r²SCAN gives Hg2Mg2S3Se (space group P3m1, No. 156) (with the lattice vectors of Mg2Cd2S3Se) (remark: without LO-TO splitting) a highest zone-center phonon frequency of 364 cm⁻¹.

PET-OMat-S (machine-learned potential) gives B2AsP (space group P-4m2) an energy of mixing from BP and BAs in the F-43m structure of 18.03 meV/atom.